Simulation summary

GGA-PBEsol gives Zn3S2Te (I-4m2) (under biaxial strain of +2.4% in the (001) plane) an energy difference ΔE with respect to the unstrained lattice of 5.482 meV atom⁻¹ and a mean in-plane normal stress in the tension-positive convention of 1.837 GPa.
GGA-PBEsol gives α-cristobalite SiO2 (under biaxial strain of +1% in the (110) plane) an energy difference ΔE with respect to the unstrained lattice of 0.373 meV atom⁻¹ and a mean in-plane normal stress in the tension-positive convention of 0.398 GPa.
PBEsol+D3(BJ) predicts that MgLa2GeO6 (R-3) (+2% [11-20] uniaxial strain) has an energy difference ΔE with respect to the unstrained lattice of 2.388 meV atom⁻¹ and an applied uniaxial stress (σ > 0 for tension) of 4.744 GPa.
PET-MAD-S 1.6 (machine-learned potential) predicts that ScAlN2 (P3m1) (under biaxial strain of -1% in the (11-20) plane) has an energy difference ΔE with respect to the unstrained lattice of 1.891 meV atom⁻¹ and a mean in-plane normal stress in the tension-positive convention of -2.453 GPa.
r²SCAN predicts that cubic BP (under biaxial strain of -2.4% in the (111) plane) has an energy difference ΔE with respect to the unstrained lattice of 20.96 meV atom⁻¹ and a mean in-plane normal stress in the tension-positive convention of -12.40 GPa.
PET-OMAD-S (machine-learned potential) gives CsRbV2N4 (F-43m) (+2% uniaxial strain along [110]) an energy difference ΔE with respect to the unstrained lattice of 2.356 meV atom⁻¹ and an applied uniaxial stress (σ > 0 for tension) of 2.163 GPa.
r²SCAN+D3(BJ) predicts that Sr2TeBr2 (R-3m) (+1.5% [0001] uniaxial strain) has an energy difference ΔE with respect to the unstrained lattice of 0.387 meV atom⁻¹ and an applied uniaxial stress (σ > 0 for tension) of 0.220 GPa.
r²SCAN+rVV10 predicts that Sb2Se2Te (R-3m) (+3% shear strain between [11-20] and [0001]) has an energy difference ΔE with respect to the unstrained lattice of 1.777 meV atom⁻¹ and a shear component of the stress tensor of 0.645 GPa.
MEAM (force field) predicts that D022 VNi3 (I4/mmm) (+0.8% uniaxial strain along [001]) has an energy difference ΔE with respect to the unstrained lattice of 0.623 meV atom⁻¹ and an applied uniaxial stress (σ > 0 for tension) of 2.135 GPa.
CHGNet 0.3.0 (machine-learned potential) predicts that stannite-type Cu2CdSnSe4 (under biaxial strain of -3.6% in the (100) plane) has an energy difference ΔE with respect to the unstrained lattice of 3.484 meV atom⁻¹ and a mean in-plane normal stress in the tension-positive convention of -0.643 GPa.
GGA-PBEsol gives Pb2CdS3 (Immm) (under biaxial strain of +4.5% in the (001) plane) an energy difference ΔE with respect to the unstrained lattice of 31.68 meV atom⁻¹ and a mean in-plane normal stress in the tension-positive convention of 4.529 GPa.
r²SCAN predicts that YAgSSe (Cmm2) (+2.25% [010] uniaxial strain) has an energy difference ΔE with respect to the unstrained lattice of 3.143 meV atom⁻¹ and an applied uniaxial stress (σ > 0 for tension) of 1.909 GPa.
PET-OMat-S (machine-learned potential) gives BaNiO3 (P6_3mc) (-1.5% [11-20] uniaxial strain) an energy difference ΔE with respect to the unstrained lattice of 1.343 meV atom⁻¹ and an applied uniaxial stress (σ > 0 for tension) of -2.140 GPa.
r²SCAN gives In2SbGaAlAs5 (Cm) (+1.5% [001] uniaxial strain) an energy difference ΔE with respect to the unstrained lattice of 1.064 meV atom⁻¹ and an applied uniaxial stress (σ > 0 for tension) of 0.870 GPa.
rVV10 predicts that PbBr3 (C2/m) ([100], [010] shear strain component = +1.12%) has an energy difference ΔE with respect to the unstrained lattice of 0.141 meV atom⁻¹ and a shear component of the stress tensor of 0.118 GPa.
r²SCAN+rVV10 gives β-PbO2 (+1.5% [100] uniaxial strain) (remark: doubtful: the cells may differ in a second way, such as a distortion that only some of them made, so their differences needn't come from the stated change) an energy difference ΔE with respect to the unstrained lattice of -0.103 meV atom⁻¹ and an applied uniaxial stress (σ > 0 for tension) of 0.637 GPa.
PET-OMat-S (machine-learned potential) gives La2Rh3Ge (R-3m) (under biaxial strain of -4.5% in the (0001) plane) an energy difference ΔE with respect to the unstrained lattice of 44.12 meV atom⁻¹ and a mean in-plane normal stress in the tension-positive convention of -9.038 GPa.
MACE-MPA-0+D3(BJ) (machine-learned potential) predicts that 2H-WSe2 (P6_3/mmc) ([11-20], [0001] shear strain component = +3.6%) has an energy difference ΔE with respect to the unstrained lattice of 1.447 meV atom⁻¹ and a shear component of the stress tensor of 0.600 GPa.
SOGGA predicts that Ag2CdSiSe3Te (Cm) (under biaxial strain of +3% in the (100) plane) has an energy difference ΔE with respect to the unstrained lattice of 10.09 meV atom⁻¹ and a mean in-plane normal stress in the tension-positive convention of 2.205 GPa.
MACE-MPA-0 (machine-learned potential) gives Ba2As (I4/mmm) (under biaxial strain of +3% in the (100) plane) an energy difference ΔE with respect to the unstrained lattice of 12.45 meV atom⁻¹ and a mean in-plane normal stress in the tension-positive convention of 1.644 GPa.
SevenNet-0+D3(BJ) (machine-learned potential) gives ScSb2Se2S2Br (C2/m) (-2% uniaxial strain along [010]) an energy difference ΔE with respect to the unstrained lattice of 1.749 meV atom⁻¹ and an applied uniaxial stress (σ > 0 for tension) of -1.184 GPa.
MACE-MPA-0 (machine-learned potential) gives Li2NaTaS4 (P-42m) (under biaxial strain of +3% in the (001) plane) an energy difference ΔE with respect to the unstrained lattice of 6.271 meV atom⁻¹ and a mean in-plane normal stress in the tension-positive convention of 1.006 GPa.
rVV10 gives HgGeS (P3m1) (under biaxial strain of -1.2% in the (0001) plane) an energy difference ΔE with respect to the unstrained lattice of 1.132 meV atom⁻¹ and a mean in-plane normal stress in the tension-positive convention of -0.594 GPa.
r²SCAN+SOC predicts that La3AuS6 (P-1) (under biaxial strain of -2.4% in the (001) plane) has an energy difference ΔE with respect to the unstrained lattice of 9.932 meV atom⁻¹ and a mean in-plane normal stress in the tension-positive convention of -2.582 GPa.
r²SCAN gives AgNO3 (R-3c) ([0001], [11-20] shear strain component = +1.5%) an energy difference ΔE with respect to the unstrained lattice of 0.103 meV atom⁻¹ and a shear component of the stress tensor of 0.168 GPa.
SevenNet-l3i5 (machine-learned potential) predicts that AgSnGaF6 (P3) (under biaxial strain of -3% in the (0001) plane) has an energy difference ΔE with respect to the unstrained lattice of 6.769 meV atom⁻¹ and a mean in-plane normal stress in the tension-positive convention of -2.482 GPa.
optPBE-vdW predicts that AgBi3S6 (P-1) (-0.8% [010] uniaxial strain) has an energy difference ΔE with respect to the unstrained lattice of 0.312 meV atom⁻¹ and an applied uniaxial stress (σ > 0 for tension) of -0.494 GPa.
r²SCAN predicts that YScInN3 (I4mm) (under biaxial strain of +1.6% in the (001) plane) has an energy difference ΔE with respect to the unstrained lattice of 5.981 meV atom⁻¹ and a mean in-plane normal stress in the tension-positive convention of 4.681 GPa.
PBEsol+D3 gives chalcopyrite CuBSe2 (I-42d) (-4.5% uniaxial strain along [001]) an energy difference ΔE with respect to the unstrained lattice of 7.110 meV atom⁻¹ and an applied uniaxial stress (σ > 0 for tension) of -2.949 GPa.
SevenNet-0+D3(BJ) (machine-learned potential) gives In3Ga3SSe5 (Cm) (under biaxial strain of +1.5% in the (001) plane) an energy difference ΔE with respect to the unstrained lattice of 1.937 meV atom⁻¹ and a mean in-plane normal stress in the tension-positive convention of 0.743 GPa.
MACE-MPA-0 (machine-learned potential) predicts that PbCO2Cl (C2/m) (-1% biaxial strain in the (010) plane) has an energy difference ΔE with respect to the unstrained lattice of 0.376 meV atom⁻¹ and a mean in-plane normal stress in the tension-positive convention of -0.366 GPa.
r²SCAN+D3(BJ)-ATM predicts that Zn3SSeTe (Cm) ([001], [010] shear strain component = +3.38%) has an energy difference ΔE with respect to the unstrained lattice of 3.398 meV atom⁻¹ and a shear component of the stress tensor of 1.393 GPa.